Computed values

r2SCAN+U predicts that LiTl2V3F12 (R-3m) has a mean net atomic charge of Li from Bader analysis of 0.93 e, a mean net atomic charge of Tl from Bader analysis of 0.91 e, a mean net atomic charge of V from Bader analysis of 2.13 e and a mean net atomic charge of F from Bader analysis of -0.76 e.
DFT-r2SCAN gives CoMg2 (Fddd) a mean net atomic charge of Mg from Bader analysis of 1.39 e and a mean net atomic charge of Co from Bader analysis of -2.78 e.
DFT-r2SCAN gives Al3PtY (P21/m) a mean net atomic charge of Y from Bader analysis of 1.55 e, a mean net atomic charge of Pt from Bader analysis of -4.19 e and a mean net atomic charge of Al from Bader analysis of 0.88 e.
DFT-r2SCAN gives Zn2Pt8Ti (C2/m) a mean net atomic charge of Ti from Bader analysis of 1.70 e, a mean net atomic charge of Pt from Bader analysis of -0.39 e and a mean net atomic charge of Zn from Bader analysis of 0.71 e.
r2SCAN+U+rVV10 gives Cs2Cu3PuCl12 (C2/m) a mean net atomic charge of Cs from Bader analysis of 0.92 e, a mean net atomic charge of Cu from Bader analysis of 1.01 e, a mean net atomic charge of Pu from Bader analysis of 2.26 e and a mean net atomic charge of Cl from Bader analysis of -0.59 e.
DFT-r2SCAN predicts that orthorhombic cobalt diantimonide has a mean net atomic charge of Co from Bader analysis of -0.21 e and a mean net atomic charge of Sb from Bader analysis of 0.10 e.
r2SCAN+U+rVV10 gives WFeCl5 (C2/c) a mean net atomic charge of Fe from Bader analysis of 1.35 e, a mean net atomic charge of W from Bader analysis of 1.80 e and a mean net atomic charge of Cl from Bader analysis of -0.63 e.
DFT-r2SCAN gives YO2 (P-1) a mean net atomic charge of Y from Bader analysis of 2.22 e and a mean net atomic charge of O from Bader analysis of -1.11 e.
DFT-r2SCAN gives SnIn4Ag (Fddd) a mean net atomic charge of Ag from Bader analysis of -0.27 e, a mean net atomic charge of In from Bader analysis of 0.10 e and a mean net atomic charge of Sn from Bader analysis of -0.11 e.
DFT-r2SCAN gives Ag5AsS5 (C2/m) a mean net atomic charge of Ag from Bader analysis of 0.48 e, a mean net atomic charge of As from Bader analysis of 0.89 e and a mean net atomic charge of S from Bader analysis of -0.65 e.
DFT-r2SCAN predicts that Sc8C3ON3 (R-3m) has a mean net atomic charge of Sc from Bader analysis of 1.75 e, a mean net atomic charge of C from Bader analysis of -2.05 e, a mean net atomic charge of O from Bader analysis of -1.47 e and a mean net atomic charge of N from Bader analysis of -1.89 e.
DFT-r2SCAN predicts that Ta5Sr5O17 (Pnnm) has a mean net atomic charge of Sr from Bader analysis of 1.65 e, a mean net atomic charge of Ta from Bader analysis of 2.92 e and a mean net atomic charge of O from Bader analysis of -1.34 e.
r2SCAN+rVV10 predicts that Bi3SnPt4Ba2 (P-4m2) has a mean net atomic charge of Ba from Bader analysis of 1.31 e, a mean net atomic charge of Pt from Bader analysis of -1.02 e, a mean net atomic charge of Sn from Bader analysis of 0.45 e and a mean net atomic charge of Bi from Bader analysis of 0.34 e.
r2SCAN+rVV10 gives ScLaSb (I4/mmm) a mean net atomic charge of La from Bader analysis of 1.19 e, a mean net atomic charge of Sc from Bader analysis of 0.86 e and a mean net atomic charge of Sb from Bader analysis of -2.05 e.
DFT-r2SCAN predicts that ZrY3Na3S8 (R-3m) has a mean net atomic charge of Na from Bader analysis of 0.87 e, a mean net atomic charge of Y from Bader analysis of 2.03 e, a mean net atomic charge of Zr from Bader analysis of 2.24 e and a mean net atomic charge of S from Bader analysis of -1.37 e.
DFT-r2SCAN predicts that Sn2Pt3Mg2 (R3m) has a mean net atomic charge of Mg from Bader analysis of 1.63 e, a mean net atomic charge of Pt from Bader analysis of -1.50 e and a mean net atomic charge of Sn from Bader analysis of 0.61 e.